Task: estimate the DD-RSH-CAM result for Re on Ga's site in beta-Ga2O3 (C2/m) (on the 4i site with 6 O neighbours at a mean 2.00 Å).
Answer: nearest-neighbour Re–O distance, charge state +1 1.99 angstrom, off-centre displacement of the Re atom at charge +1 0.05 angstrom, nearest-neighbour Re–O distance, charge state 0 2.02 angstrom and off-centre displacement of the Re atom at charge 0 0.05 angstrom

Task: estimate the DD-RSH-CAM result for a Re dopant on a Hf site (Re(Hf)) in monoclinic HfO2 (P2_1/c).
Answer: nearest-neighbour Re–O distance, charge state 0 1.94 angstrom, off-centre displacement of the Re atom at charge 0 0.24 angstrom, nearest-neighbour Re–O distance, charge state -1 2.00 angstrom, off-centre displacement of the Re atom at charge -1 0.22 angstrom, nearest-neighbour Re–O distance, charge state -3 2.07 angstrom and off-centre displacement of the Re atom at charge -3 0.67 angstrom